Calculated properties

Q: What does DFT (r2SCAN) give for Fe₂NiCu (space group P4mm)?
A: The electric field gradient V_zz at Ni is 0.78 ×10²¹ V/m², the Ni quadrupolar asymmetry parameter η_Q is 0.00, the size of the Ni NMR quadrupolar coupling C_Q is 3.07 MHz, the highest nuclear quadrupole resonance frequency of nickel is 1.54 MHz, the electric field gradient V_zz at Cu is -0.39 ×10²¹ V/m² and the Cu quadrupolar asymmetry parameter η_Q is 0.00.

Q: What does DFT (r2SCAN) give for SrGe₂ (space group R3̄m)?
A: The nearest-neighbour spacing d(Ge–Ge) is 2.58 Å and the minimum Sr–Ge interatomic distance is 3.25 Å.

Task: estimate the r2SCAN+U result for Ca₂MnSbO₆ (space group P1̄).
Answer: effective mass of electrons 1.90 m0

Task: estimate the DFT (r2SCAN) result for Sc3PtAu2 (space group P4/mmm).
Answer: electron occupation of the 3d subshell per scandium atom 1.8, normalized first moment of the occupied Sc 3d projected density of states about E_F -2.67 eV, electron occupation of the 5d subshell per platinum atom 9.0, normalized first moment of the occupied Pt 5d projected density of states about E_F -3.81 eV, electron occupation of the 5d subshell per gold atom 9.6 and normalized first moment of the occupied Au 5d projected density of states about E_F -5.22 eV

Task: estimate the r2SCAN+rVV10 result for C20H26Cl6N6O4Pu (space group P-1).
Answer: magnetic moment 0.00 μB/atom

Task: estimate the DFT (r2SCAN) result for Ag₅Zn₄Ga₂ (space group C2/m).
Answer: optical absorption per unit volume of a small spherical particle in water between 400 and 700 nm 11 μm²/μm³ and optical absorption per unit volume of a small spherical particle in water between 700 and 1350 nm 2.1 μm²/μm³

Q: What does r2SCAN+rVV10 give for RbCdSbBr₆ (space group P312)?
A: The volume is 36.4 Å^3/atom.

Q: What does r2SCAN+U give for Ca₂NbMoO₆ (space group C2/m)?
A: The average Bader charge of Ca is 1.61 e, the average Bader charge of Nb is 2.83 e, the average Bader charge of Mo is 2.00 e and the average Bader charge of O is -1.34 e.

Task: estimate the r2SCAN+rVV10 result for LiBiI₄ (space group P2/m).
Answer: average Bader charge of Li 0.91 e, average Bader charge of Bi 1.19 e and average Bader charge of I -0.52 e

Q: What does DFT (r2SCAN) give for Zr8Co2Ni (space group C2/m)?
A: The (ρλ)_max (worst transport axis) is 33.6 ×10⁻¹⁶ Ω m².

Task: estimate the DFT (r2SCAN) result for Zr5SnSb3 (space group P63/mcm).
Answer: interband ε_2 at 3 eV 14 and interband ε_2 at 5 eV 13

Task: estimate the hybrid DFT (HSE06) result for ZnScTe (space group R-3m).
Answer: calculated fundamental gap including spin–orbit effects 0.00 eV